First-principles data

formula & symmetry & case & method & electron affinity [eV] & observed \\
\hline
α-LiGaO$_{2}$(11$\bar{2}$0) surface & - & 5.8 Å thick & DFT-PBE & 3.48 & - \\
TiO$_{2}$ (titanium oxide) & - & film, in (100) orientation,, with a thickness of about 12 Å & DFT-PBE & 4.29 & - \\
β-Ga$_{2}$O$_{3}$(001) surface & C2/m, #12 & 11.3 Å thick & HSE06@PBE & 5.32 & Ga2O3 (C2/m): electron affinity 4 eV \\
Li$_{3}$Cl$_{2}$I(100) surface & I4/mmm, #139 & 7.8 Å thick & DFT (LDA) & 2.15 & - \\